{"compound": "Ag2Hf", "space_group": "P4/nmm", "method": "GGA-PBEsol", "bulk modulus [GPa]": 120}
{"compound": "AgAuBr3Cl", "space_group": "Cc", "method": "SevenNet-0+D3(BJ) (machine-learned potential)", "bulk modulus [GPa]": 15}
{"compound": "Sc4In2AsTe", "space_group": "Cmmm", "method": "PET-OMat-S (machine-learned potential)", "bulk modulus [GPa]": 57}
{"compound": "CdNiSi2Y", "space_group": "I-4m2", "method": "GGA-PBEsol", "bulk modulus [GPa]": 117}
{"compound": "CGe3Si2", "space_group": "Imm2", "method": "HSE06 hybrid DFT", "bulk modulus [GPa]": 106}
{"compound": "GaRuZn", "space_group": "Pmmm", "method": "HSE06 hybrid DFT", "bulk modulus [GPa]": 130}
{"compound": "CdLu2O6Si", "space_group": "R-3", "method": "GGA-PBEsol", "bulk modulus [GPa]": 144}
{"compound": "PbLa2SnO6", "space_group": "R3", "method": "GGA-PBEsol", "bulk modulus [GPa]": 96}
{"compound": "La2O6SnSr", "space_group": "R3", "method": "GGA-PBEsol", "bulk modulus [GPa]": 105}
{"compound": "Cl2LiO4Sb3", "space_group": "Amm2", "method": "MACE-MPA-0 (machine-learned potential)", "bulk modulus [GPa]": 37}
{"compound": "AlCr6Ge", "space_group": "Pm-3", "method": "HSE06 hybrid DFT", "bulk modulus [GPa]": 256}
{"compound": "SrCa2Ag", "space_group": "P4mm", "method": "PET-OMat-S (machine-learned potential)", "bulk modulus [GPa]": 19}
{"compound": "KLiTe", "space_group": "P-6m2", "method": "optPBE-vdW", "bulk modulus [GPa]": 19}
{"compound": "Co2Pb3Sn", "space_group": "Fmm2", "method": "GGA-PBEsol", "bulk modulus [GPa]": 95}
{"compound": "Cu2MgS4Si", "space_group": "I-42m", "method": "GGA-PBEsol", "bulk modulus [GPa]": 84}
{"compound": "As3MoTaW", "space_group": "R3", "method": "GGA-PBEsol", "bulk modulus [GPa]": 201}
{"compound": "As4MgPb2Zn", "space_group": "I-4", "method": "PET-OMat-S (machine-learned potential)", "bulk modulus [GPa]": 43}
{"compound": "CuP2Sc6", "space_group": "P-62m", "method": "HSE06 hybrid DFT", "bulk modulus [GPa]": 88}
{"compound": "Br6GeNa2Sn", "space_group": "R3", "method": "MACE-MPA-0+D3(BJ) (machine-learned potential)", "bulk modulus [GPa]": 24}
{"compound": "Ge2Pb", "space_group": "Imm2", "method": "GGA-PBEsol", "bulk modulus [GPa]": 48}
{"compound": "AsBiOSr4", "space_group": "I4mm", "method": "GGA-PBEsol", "bulk modulus [GPa]": 43}
{"compound": "La5NaS8", "space_group": "I-4", "method": "GGA-PBEsol", "bulk modulus [GPa]": 73}
{"compound": "AgF6SnTl", "space_group": "P312", "method": "GGA-PBEsol", "bulk modulus [GPa]": 24}
{"compound": "CaGeRh3Si", "space_group": "P-6m2", "method": "HSE06 hybrid DFT", "bulk modulus [GPa]": 160}
{"compound": "Ga3VO7", "space_group": "R3m", "method": "GGA-PBEsol", "bulk modulus [GPa]": 142}
{"compound": "Zr4RuPd", "space_group": "P4/mmm", "method": "GGA-PBEsol", "bulk modulus [GPa]": 142}
{"compound": "Al2CuRh3", "space_group": "P4/mmm", "method": "MACE-MPA-0 (machine-learned potential)", "bulk modulus [GPa]": 190}
{"compound": "AsBr2Ca4P", "space_group": "P2/m", "method": "PET-OMAD-S (machine-learned potential)", "bulk modulus [GPa]": 34}
{"compound": "AgO4VZn", "space_group": "I-4", "method": "DFT-LDA", "bulk modulus [GPa]": 72}
{"compound": "C2HfMoW", "space_group": "R3m", "method": "SevenNet-0 (machine-learned potential)", "bulk modulus [GPa]": 237}
{"compound": "AsB2In2Sb3", "space_group": "P-4m2", "method": "PET-OMAD-S (machine-learned potential)", "bulk modulus [GPa]": 68}
{"compound": "BaSb2Sr2", "space_group": "P-3m1", "method": "GGA-PBEsol", "bulk modulus [GPa]": 29}